NiRhB in F-43m was studied in r2SCAN, where its imaginary part of the interband dielectric function at 3 eV equals 9.6 and its imaginary part of the interband dielectric function at 5 eV equals 10.

Y$_6$Ge$_2$As$_3$Te in No. 12 was studied in r2SCAN+rVV10, where its imaginary part of the interband dielectric function at 0.5 eV equals 28, its imaginary part of the interband dielectric function at 0.75 eV equals 19, its imaginary part of the interband dielectric function at 1 eV equals 14, its imaginary part of the interband dielectric function at 1.25 eV equals 11, its imaginary part of the interband dielectric function at 1.5 eV equals 10 and its imaginary part of the interband dielectric function at 2 eV equals 8.6.

Pd8Sn2As in P4/mmm was studied in r2SCAN, where its imaginary part of the interband dielectric function at 3 eV equals 10 and its imaginary part of the interband dielectric function at 5 eV equals 6.2.

Within r2SCAN, LaPd$_4$In$_8$ in No. 139 is found to have an imaginary part of the interband dielectric function at 3 eV of 14 and an imaginary part of the interband dielectric function at 5 eV of 7.6.

Nb$_3$CuN in No. 63 was studied in r2SCAN, where its imaginary part of the interband dielectric function at 3 eV equals 16 and its imaginary part of the interband dielectric function at 5 eV equals 11.

CoZn4 in I4/m was studied in r2SCAN, where its imaginary part of the interband dielectric function at 0.5 eV equals 29, its imaginary part of the interband dielectric function at 0.75 eV equals 33, its imaginary part of the interband dielectric function at 1 eV equals 26, its imaginary part of the interband dielectric function at 1.25 eV equals 30, its imaginary part of the interband dielectric function at 1.5 eV equals 39 and its imaginary part of the interband dielectric function at 2 eV equals 30.

Within r2SCAN, BaSrPdPt in No. 38 is found to have an imaginary part of the interband dielectric function at 3 eV of 10 and an imaginary part of the interband dielectric function at 5 eV of 5.1.

YNi$_6$Zn$_6$ in No. 71 was studied in r2SCAN, where its imaginary part of the interband dielectric function at 0.5 eV equals 98, its imaginary part of the interband dielectric function at 0.75 eV equals 53, its imaginary part of the interband dielectric function at 1 eV equals 45, its imaginary part of the interband dielectric function at 1.25 eV equals 35, its imaginary part of the interband dielectric function at 1.5 eV equals 30 and its imaginary part of the interband dielectric function at 2 eV equals 18.

Within r2SCAN, CuZn$_3$ in No. 194 is found to have an imaginary part of the interband dielectric function at 0.5 eV of 6.5, an imaginary part of the interband dielectric function at 0.75 eV of 2.1, an imaginary part of the interband dielectric function at 1 eV of 1.1, an imaginary part of the interband dielectric function at 1.25 eV of 1.8, an imaginary part of the interband dielectric function at 1.5 eV of 4.1 and an imaginary part of the interband dielectric function at 2 eV of 14.

Within r2SCAN, Sc6As3TeSe2 in C2/m is found to have an imaginary part of the interband dielectric function at 0.5 eV of 6.1, an imaginary part of the interband dielectric function at 0.75 eV of 3.7, an imaginary part of the interband dielectric function at 1 eV of 7.0, an imaginary part of the interband dielectric function at 1.25 eV of 3.9, an imaginary part of the interband dielectric function at 1.5 eV of 4.2 and an imaginary part of the interband dielectric function at 2 eV of 5.9.

MgNiBi in No. 129 was studied in r2SCAN, where its imaginary part of the interband dielectric function at 0.5 eV equals 25, its imaginary part of the interband dielectric function at 0.75 eV equals 25, its imaginary part of the interband dielectric function at 1 eV equals 18, its imaginary part of the interband dielectric function at 1.25 eV equals 9.9, its imaginary part of the interband dielectric function at 1.5 eV equals 7.4 and its imaginary part of the interband dielectric function at 2 eV equals 10.

WIrPt in No. 44 was studied in r2SCAN, where its imaginary part of the interband dielectric function at 3 eV equals 34 and its imaginary part of the interband dielectric function at 5 eV equals 11.

Within r2SCAN+rVV10, La$_4$IrTeSe$_2$ in No. 10 is found to have an imaginary part of the interband dielectric function at 3 eV of 8.9 and an imaginary part of the interband dielectric function at 5 eV of 9.1.

Mg$_2$ZnSi in No. 38 was studied in r2SCAN, where its imaginary part of the interband dielectric function at 0.5 eV equals 14, its imaginary part of the interband dielectric function at 0.75 eV equals 10, its imaginary part of the interband dielectric function at 1 eV equals 9.2, its imaginary part of the interband dielectric function at 1.25 eV equals 7.9, its imaginary part of the interband dielectric function at 1.5 eV equals 8.4 and its imaginary part of the interband dielectric function at 2 eV equals 21.

CrNi$_2$B$_4$ in No. 71 was studied in r2SCAN, where its imaginary part of the interband dielectric function at 0.5 eV equals 57, its imaginary part of the interband dielectric function at 0.75 eV equals 44, its imaginary part of the interband dielectric function at 1 eV equals 33, its imaginary part of the interband dielectric function at 1.25 eV equals 24, its imaginary part of the interband dielectric function at 1.5 eV equals 22 and its imaginary part of the interband dielectric function at 2 eV equals 21.

Sc5Sn3Se in P63/mcm was studied in r2SCAN, where its imaginary part of the interband dielectric function at 3 eV equals 12 and its imaginary part of the interband dielectric function at 5 eV equals 9.3.

La$_4$IrIn$_2$ in No. 12 was studied in r2SCAN, where its imaginary part of the interband dielectric function at 0.5 eV equals 62, its imaginary part of the interband dielectric function at 0.75 eV equals 46, its imaginary part of the interband dielectric function at 1 eV equals 37, its imaginary part of the interband dielectric function at 1.25 eV equals 27, its imaginary part of the interband dielectric function at 1.5 eV equals 20 and its imaginary part of the interband dielectric function at 2 eV equals 16.

V$_6$MoIr in No. 38 was studied in r2SCAN, where its imaginary part of the interband dielectric function at 3 eV equals 26 and its imaginary part of the interband dielectric function at 5 eV equals 10.

CaMgZn11 in C2/m was studied in r2SCAN, where its imaginary part of the interband dielectric function at 3 eV equals 11 and its imaginary part of the interband dielectric function at 5 eV equals 3.1.

Within r2SCAN, La$_5$CoAu$_2$ in No. 55 is found to have an imaginary part of the interband dielectric function at 0.5 eV of 88, an imaginary part of the interband dielectric function at 0.75 eV of 50, an imaginary part of the interband dielectric function at 1 eV of 35, an imaginary part of the interband dielectric function at 1.25 eV of 30, an imaginary part of the interband dielectric function at 1.5 eV of 27 and an imaginary part of the interband dielectric function at 2 eV of 20.

Y$_6$TeS$_{12}$ in No. 148 was studied in r2SCAN, where its imaginary part of the interband dielectric function at 0.5 eV equals 3.1, its imaginary part of the interband dielectric function at 0.75 eV equals 2.9, its imaginary part of the interband dielectric function at 1 eV equals 5.3, its imaginary part of the interband dielectric function at 1.25 eV equals 8.0, its imaginary part of the interband dielectric function at 1.5 eV equals 6.8 and its imaginary part of the interband dielectric function at 2 eV equals 2.5.

Within r2SCAN, CrMnAl$_2$ in No. 99 is found to have an imaginary part of the interband dielectric function at 0.5 eV of 31, an imaginary part of the interband dielectric function at 0.75 eV of 24, an imaginary part of the interband dielectric function at 1 eV of 25, an imaginary part of the interband dielectric function at 1.25 eV of 24, an imaginary part of the interband dielectric function at 1.5 eV of 28 and an imaginary part of the interband dielectric function at 2 eV of 22.

Within r2SCAN, SrAu$_2$GaSn in No. 129 is found to have an imaginary part of the interband dielectric function at 0.5 eV of 37, an imaginary part of the interband dielectric function at 0.75 eV of 29, an imaginary part of the interband dielectric function at 1 eV of 47, an imaginary part of the interband dielectric function at 1.25 eV of 35, an imaginary part of the interband dielectric function at 1.5 eV of 23 and an imaginary part of the interband dielectric function at 2 eV of 16.

Within r2SCAN+U, Fe2In2O7 in Fd-3m is found to have an imaginary part of the interband dielectric function at 0.5 eV of 6.3, an imaginary part of the interband dielectric function at 0.75 eV of 10, an imaginary part of the interband dielectric function at 1 eV of 7.4, an imaginary part of the interband dielectric function at 1.25 eV of 3.8, an imaginary part of the interband dielectric function at 1.5 eV of 3.0 and an imaginary part of the interband dielectric function at 2 eV of 4.0.